transition-state theory on CCSD(T)//PBE0-D3(BJ) gives the gas-phase reaction TaF4(NMe2) → TaHF4 + MeN=CH2 (remark: not checked against measurements; the saddle lies below the separated products) a log10 of the first-order rate coefficient at the high-pressure limit, in s⁻¹, at 400 °C of -1.4.